formula & symmetry & system & theory & remark & result \\
\hline
Ag$_2$HgSnS$_2$Se$_2$ & #42 & arsenic on the sulfur site, 25% As & BEEF-vdW & - & calculated gap between filled and empty levels 0.000 eV \\
Ni$_3$Ag$_6$Sb$_2$ & #12 & - & DFT-r2SCAN & - & density of states within about 0.4 eV of the Fermi level 0.490 states/eV per atom \\
AgCu4Al3 & P3m1 & (11-20) surface, 5.5 Å film & DFT-r2SCAN & - & mean distance to the nearest neighbour 2.480 Å; distance between the film's outermost nuclei 4.360 Å; shortest distance between two atoms 2.381 Å \\
Fe4Ge & - & (110) film, about 9 Å thick, with Co for the outermost Fe & DFT-r2SCAN & - & net moment 1.9 μB per atom \\
PbSn$_5$Se$_5$S & #8 & - & PET-MAD-S 1.6 (machine-learned potential) & - & volume 28 Å³ per atom \\
Ti$_3$Ir & #225 & (110) facet, 11.0 Å film & DFT-HSE06 & doubtful: it includes the strain energy of another functional's geometry & surface energy 2.1 J/m² \\
CaNiSi$_3$ & #107 & - & DFT-PBEsol & - & density of states within about 0.2 eV of the Fermi level 0.285 states/eV per atom; shear modulus (Hill average) 57.33 GPa; Young's modulus (Hill average) 145.8 GPa; elastic constant C11 160.9 GPa; elastic constant C12 68.80 GPa; elastic constant C13 77.86 GPa \\
sudovikovite (PtSe$_2$) & - & rhodium on the platinum site, 1 in 9 & r2SCAN+D3(BJ) & - & lattice constant a 3.736 Å; lattice constant c 5.097 Å; mean distance from the doped site to its 6 nearest neighbours 2.483 Å; change in volume per atom -2.281 % \\
V$_2$Ti$_2$MoC$_5$ & #160 & neutral titanium antisite on the vanadium site (site 2 of 2), 40-atom cell & SG4 & doubtful: the cells may differ in a second way, such as a distortion that only some of them made, so their differences needn't come from the stated change & density of states within about 0.4 eV of the Fermi level 0.382 states/eV per atom \\
Zr$_2$S$_3$ & #163 & - & GFN1-xTB (tight binding) & doubtful: it relaxed to a cell whose proportions differ from the given one's by over 8% & density of states within about 0.4 eV of the Fermi level 2.623 states/eV per atom \\
TaMo$_2$S$_6$ & #8 & - & rVV10 & - & volume 19 Å³ per atom \\
KClF$_6$ & #148 & sulfur on the chlorine site, 1 in 4 & DFT-HSE06 & doubtful: the cell's symmetry or starting geometry may have kept it from a lower structure & calculated widest gap near the Fermi level 3.402 eV; calculated gap between filled and empty levels 0.000 eV \\
HfNb$_5$Pd$_4$Al$_6$ & #38 & - & PET-OMAD-S (machine-learned potential) & - & highest zone-centre vibration of the computed cell 354.7 cm⁻¹; energy of mixing from Hf3Pd2Al3 and Nb3Pd2Al3 in the P-62m structure 5.228 meV/atom \\
Fe$_3$Al$_5$ & #123 & (110) facet, 6.2 Å film & DFT-PBEsol & - & density of states within about 0.2 eV of the Fermi level 0.857 states/eV per atom; spin polarisation near the Fermi level -58.88 %; largest spin moment on one atom 1.698 μB \\
Ca$_2$RhF$_8$ & #12 & (100) facet, 9.0 Å film & DFT-r2SCAN & - & ionization potential 5.9 eV \\
Co$_8$Al & #139 & (001) facet, 7.0 Å film & DFT-HSE06 & doubtful: the cells may be in different spin or electronic states, so their differences needn't come from the stated change & work function 4.2 eV \\